Simulation summary

compound & space group & method & calculated band gap [eV] \\
\hline
orthorhombic lanthanum rhodium germanide (La2RhGe3) & Fmmm & r²SCAN & 0.00 \\